Compound, Space group, Theory, Remark, Result
Co3Ni4, I4/mmm, DFT-r2SCAN, -, average second-order on-site IFC of Co atoms 147 N/m; average second-order on-site IFC of Ni atoms 165 N/m
Hf2Se3S, "P-3m1, no. 164", r2SCAN + spin-orbit coupling, "The undoped crystal's own electrons and holes change the coefficient by 10 μV/K or more up to 10¹⁹ per cm³ at 900 K, and the second set's often at heavier doping and lower temperature too. Those values hang on the gap, and on giving electrons and holes the same relaxation time. r2SCAN usually makes a gap too narrow. HSE06 gives these bands a gap of 1.05 eV", intrinsic electrical conductivity in the a direction divided by the relaxation time at 600 K 0.0097 ×10¹⁸ per Ω m s; intrinsic electrical conductivity in the a direction divided by the relaxation time at 900 K 0.19 ×10¹⁸ per Ω m s; c-axis electrical conductivity per relaxation time σ/τ of the undoped material at 600 K 0.0042 ×10¹⁸ per Ω m s; c-axis electrical conductivity per relaxation time σ/τ of the undoped material at 900 K 0.083 ×10¹⁸ per Ω m s